Computed values

When H_i in monoclinic WO3 (space group P21/c, monoclinic) (optimal growth conditions for doping, H at -0.71 eV on a chemical-potential scale where the pure element is 0) is calculated with r²SCAN with HSE06 band edges + a hydrogenic model with r²SCAN's band mass (remark: a lower state may be missing; not checked against measurements), the formation energy with Fermi level at valence band top (charge 0) is 0.59 eV.

When Si lattice sites left vacant at random in orthorhombic ScSi (space group Cmcm, orthorhombic) (Si-site fraction 12%, overall site fraction 6.2/100, no phonons, direction-averaged) is calculated with r²SCAN + Kubo-Greenwood on PBEsol geometries (remark: not checked against measurements; run without spin, though such a defect may be magnetic), the residual resistivity is 124 μΩ cm and the residual resistivity per defect concentration is 20 μΩ cm per % of sites.

We ran r2SCAN on a vacancy of Hf in monoclinic HfO2 (space group P21/c) (net spin 0 μB at charge -2 and 1 μB at charge -3, in a metastable form at charge -3) (remark: one charge is never the lowest (negative U); one vibration describes it poorly; from an extrapolated curve; such values missed their lab check) and found that its Huang Rhys factor (charge -2, from the geometry of charge -3) is 30 and its Huang Rhys factor (charge -3, from the geometry of charge -2) is 130.

We ran DD-PBE0 on HSE06 geometries on Ge_Al in α-Al2O3 (space group R-3c, rhombohedral) (charge 0, spin 1/2, about C3 symmetry, nucleus: Al with 6 O at 1.84 to 1.99 Å, 3.46 Å from the atom with the most spin, mean of 3 alike) (remark: this charge is never the stable one) and found that its quadrupole coupling eQVzz/h of ²⁷Al is -3.23 MHz and its net spin on the atom (in its Voronoi cell) is 0.002 electrons.